| crystal | space group | case | functional | remark | surface energy [J/m²] |
|---|---|---|---|---|---|
| Sb(N3)3 | P-1 | (102) surface | r2SCAN+rVV10 | - | 0.23 |
| (221)-oriented L12 Ag3Au surface | - | - | r2SCAN meta-GGA | - | 1.03 |
| (001)-oriented Ti7Ta8SnC16 surface | P-1 | - | r2SCAN meta-GGA | - | 1.87 |
| (110)-oriented Gd2MoO6 surface | C2/c | - | r2SCAN+U+rVV10 | - | 1.15 |
| (001)-oriented BaPt4As6 surface | C2/c | - | r2SCAN meta-GGA | may be polar | 1.15 |
| (100)-oriented ScZr2Si2 surface | P4/mbm | - | r2SCAN+rVV10 | - | 2.09 |
| (112)-oriented silver thioarsenate surface | I-42m | - | r2SCAN meta-GGA | - | 0.33 |
| (111)-oriented Li2Sn2S3 surface | C2/m | - | r2SCAN+rVV10 | - | 0.34 |
| (11-21)-oriented GdNi5 surface | P6/mmm | - | r2SCAN meta-GGA | - | 2.02 |
| (210)-oriented VFe surface | Pm-3m | - | r2SCAN meta-GGA | - | 2.71 |
| Mn5Ge3 | P63/mcm | (11-22) surface | r2SCAN meta-GGA | - | 1.20 |
| (010)-oriented SiNCl surface | Pca21 | - | r2SCAN meta-GGA | - | 0.03 |
| (201)-oriented Y2Si3O3N4 surface | P21 | - | r2SCAN meta-GGA | - | 1.80 |
| CaBi2 | Cmcm | (150) surface | r2SCAN+rVV10 | - | 0.63 |
| (0001)-oriented Zr4TlC3 surface | P63/mmc | - | DFT (PBEsol) | - | 1.66 |
| hexagonal Sb2Te | P-3m1 | (0001) surface | r2SCAN+D4 | - | 0.17 |
| (101)-oriented paraelectric strontium bismuth tantalate surface | I4/mmm | - | r2SCAN meta-GGA | - | 1.02 |
| (10-1)-oriented Pd5Se4 surface | P21/c | - | r2SCAN meta-GGA | - | 0.72 |
| (211)-oriented Lu2IrAg surface | Fm-3m | - | r2SCAN+rVV10 | - | 1.68 |
| ScZr3Sb2 | P4mm | (111) surface | r2SCAN meta-GGA | - | 1.29 |
| (10-14)-oriented SmZnPO surface | R-3m | - | r2SCAN meta-GGA | - | 0.70 |
| Cu2HgSiTe3S | Cm | (010) surface | r2SCAN+rVV10 | - | 0.57 |
| (20-1)-oriented CrTa2S6 surface | C2/m | - | r2SCAN+rVV10 | - | 0.17 |
| (100)-oriented La11ScGa20O48 surface | F222 | - | r2SCAN meta-GGA | - | 1.37 |